DFT results

Crystal, System, Functional, Integrated spin magnetization in the atom's Voronoi volume [electrons]
3C-SiC, "Au(Si) center, 3C polytype, charge -2, spin 1/2, about Cs symmetry, nucleus: Si with 4 C at 1.82 to 1.90 Å, 1.82 Å from the atom with the most spin", DD-PBE0 on HSE06 geometries, 0.001
rutile SnO2, "Al(Sn)–In(Sn) pair, charge -1, spin 1/2, about Cs symmetry, nucleus: Sn with 6 O at 2.02 to 2.11 Å, 3.72 Å from the atom with the most spin", PBEsol on HSE06 geometries, -0.001